Computed values

DFT (PBEsol) run on BaSr2Zn3O6 [C2] finished: longitudinal speed of sound in a polycrystal = 5.083 km/s, transverse speed of sound in a polycrystal = 2.438 km/s, elastic Debye temperature = 327.5 K
HSE06 hybrid DFT run on Mn5Hg2S6Se [Imm2] (remark: not the ground state) finished: largest spin moment on one atom = 4.564 μB
DFT (PBEsol) run on Rb2CuAuC4 [Pmmm] finished: lowest optical phonon at the zone centre (negative if imaginary) = 24.50 cm⁻¹
DFT (PBEsol) run on In4Bi3Sb [I4mm] finished: volume = 29 Å³/atom
r2SCAN meta-GGA run on rock-salt hafnium nitride, under +5.4% shear between [001] and [110] finished: mean distance to the nearest neighbour = 2.263 Å, shortest distance from Hf to its first shell of neighbours = 2.263 Å, longest distance from Hf to its first shell of neighbours = 2.263 Å
DFT (PBEsol) run on Ta2HfMoP4 [Pmm2] finished: volume = 16 Å³/atom
BEEF-vdW run on W2Ge [P-3m1] finished: resistivity times mean free path, ρλ (in the basal plane) = 13.38 10⁻¹⁶ Ω m², resistivity times mean free path, ρλ (along c) = 6.101 10⁻¹⁶ Ω m²
r2SCAN meta-GGA run on WH [P63/mmc], -1.5% biaxial strain in the (0001) plane finished: strain normal to the (0001) plane = 1.175 %
r2SCAN meta-GGA run on Zn3Sn [R-3m] finished: formation energy = 0.2 eV/atom
SevenNet-l3i5 (machine-learned potential) run on NiGaSn [F-43m] finished: shear modulus (Hill average) = 20.86 GPa, Young's modulus (Hill average) = 58.00 GPa, elastic constant C11 = 114.0 GPa, elastic constant C12 = 74.73 GPa, elastic constant C44 = 21.73 GPa, Poisson's ratio (Hill average) = 0.390
HSE06 hybrid DFT run on Mg2La3In [P4/mmm] finished: calculated band gap = 0.0 eV
GFN1-xTB (tight binding) run on rock-salt lead selenide [Fm-3m], under +2.25% shear between [110] and [001] finished: energy relative to the unstrained cell = 0.709 meV/atom, shear stress = 0.370 GPa